First-principles data

Crystal, Space group, System, Theory, Remark, Result
HfTiMo2N2, Pm, -, AM05, -, density of electronic states g(E) within roughly 0.4 eV on either side of the Fermi level 0.464 states/eV per atom
Ti4MoAl3, Cm, -, PBEsol, -, density of electronic states g(E) within roughly 0.4 eV on either side of the Fermi level 0.845 states/eV per atom
Y5Ru2Au, Fmmm, "neutral point defect V_Ru (site 1 of 2), supercell size: 32 atoms", r2SCAN+SOC, -, density of electronic states g(E) within roughly 0.4 eV on either side of the Fermi level 0.803 states/eV per atom
Y3IrRhPtZn3, P3, "point defect Ag_Rh, sublattice concentration 1/6", r2SCAN, -, density of electronic states g(E) within roughly 0.4 eV on either side of the Fermi level 0.535 states/eV per atom
Fe15GaAl4, P4/mmm, "point defect Os_Fe (site 3 of 6), with 6.67% osmium", HSE06, -, density of electronic states g(E) within roughly 0.4 eV on either side of the Fermi level 0.367 states/eV per atom; spin polarisation in the vicinity of the Fermi level -30.13 %; total magnetization of the cell 39.45 Bohr magnetons; maximum spin magnetic moment on a single atom 3.125 Bohr magnetons
Ni2B, Fm-3m, "neutral Ni vacancy, 24-atom cell", r2SCAN, -, density of electronic states g(E) within roughly 0.4 eV on either side of the Fermi level 0.345 states/eV per atom
Sc2ZnAl3, R-3m, -, PBEsol, -, density of electronic states g(E) within roughly 0.4 eV on either side of the Fermi level 0.681 states/eV per atom
SnGe5, P21/m, -, r2SCAN+SOC, -, density of electronic states g(E) within roughly 0.4 eV on either side of the Fermi level 0.042 states/eV per atom
Mg7In2Ga, P3m1, -, PBEsol, -, density of electronic states g(E) within roughly 0.4 eV on either side of the Fermi level 0.364 states/eV per atom
Mg4Pd2Sn5, P2/m, "point defect Ga_Sn (site 2 of 3), sublattice concentration 1/15", HSE06, -, density of electronic states g(E) within roughly 0.4 eV on either side of the Fermi level 0.311 states/eV per atom
Hf2TiMoN2, Amm2, -, mBEEF, -, density of electronic states g(E) within roughly 0.4 eV on either side of the Fermi level 0.504 states/eV per atom
MgLa2YO, P4/mmm, "neutral point defect V_La, supercell size: 30 atoms", HSE06, -, density of electronic states g(E) within roughly 0.4 eV on either side of the Fermi level 0.715 states/eV per atom
Ta3WS7Se, Cm, "neutral point defect N_i, supercell size: 36 atoms", rVV10, -, density of electronic states g(E) within roughly 0.4 eV on either side of the Fermi level 0.446 states/eV per atom
Mn3Ga4, R-3m, -, PBEsol, -, density of electronic states g(E) within roughly 0.4 eV on either side of the Fermi level 0.600 states/eV per atom; spin polarisation in the vicinity of the Fermi level -43.79 %; maximum spin magnetic moment on a single atom 2.501 Bohr magnetons
Sr2MnFeO6, P4/mmm, "neutral point defect Mn_Fe, supercell size: 40 atoms", r2SCAN, doubtful, density of electronic states g(E) within roughly 0.4 eV on either side of the Fermi level 0.165 states/eV per atom
Nb3Au2, I4/mmm, "point defect Si_Nb (next to 5 Au and 9 Nb), with 16.7% silicon", SCAN, -, density of electronic states g(E) within roughly 0.4 eV on either side of the Fermi level 0.678 states/eV per atom